First-principles data

1. (11-26) rhombohedral Mg2OsCu3 surface (space group #166): DFT (r2SCAN) work function 4.08 eV
2. (110) cubic ScPt7 surface (space group #225): DFT (r2SCAN) work function 4.97 eV
3. GdCuSb2 (space group P4/nmm), (111) surface: DFT (r2SCAN) work function 4.14 eV
4. (-121) triclinic Pd7Au4Cd surface (space group #2): RPBE work function 4.95 eV
5. CaCo2Si3 (space group I4/mmm), (103) surface, no spin: DFT (r2SCAN) work function 4.12 eV
6. (110) orthorhombic TiCu3Zn surface (space group #63): DFT (r2SCAN) work function 4.04 eV
7. (100) orthorhombic NiPdTe surface (space group #62), spin polarization neglected: DFT (r2SCAN) work function 4.63 eV
8. Hf6Zr3N (space group Cmc21), (010) surface: DFT (r2SCAN) work function 3.70 eV
9. (331) cubic Sc2OsRh surface (space group #225): DFT (PBEsol) work function 3.96 eV
10. (100) monoclinic Hf2NiP surface (space group #11), spin polarization neglected: DFT (r2SCAN) work function 4.26 eV
11. (210) orthorhombic BaMgSn2 surface (space group #62): DFT (r2SCAN) work function 3.50 eV
12. (021) orthorhombic LaSnBi surface (space group #63): r²SCAN+rVV10 work function 4.35 eV
13. (100) monoclinic Y2NiSi surface (space group #11), spin polarization neglected: DFT (r2SCAN) work function 3.00 eV
14. Ag4O3 (space group I41/amd), (112) surface: DFT (r2SCAN) work function 5.55 eV
15. CrCoPt2 (space group P4/mmm), (110) surface: DFT (r2SCAN) work function 4.49 eV
16. Nd2ScSi2 (space group P4/mbm), (111) surface: DFT (r2SCAN) work function 3.66 eV
17. Mg2IrCu3 (space group R-3m), (21-31) surface: DFT (r2SCAN) work function 3.98 eV
18. (110) cubic CaZn surface (space group #221): r²SCAN+rVV10 work function 3.18 eV
19. (101) trigonal Mn2In2Ge surface (space group #164): DFT (r2SCAN) work function 4.15 eV
20. (111) orthorhombic Mg6Ni surface (space group #63), spin polarization neglected: DFT (r2SCAN) work function 3.76 eV
21. HfRu3Ga2 (space group P-3m1), (10-10) surface: DFT (r2SCAN) work function 4.40 eV
22. (150) C49 titanium disilicide surface (space group #63): DFT (r2SCAN) work function 4.46 eV; vs expt.: TiSi2 (Fddd): work function = 3.95 eV
23. (221) cubic V2TcOs surface (space group #225): DFT (r2SCAN) work function 4.18 eV
24. (0001) trigonal Ga2Sb2Te5 surface (space group #164): DFT (LDA) work function 5.02 eV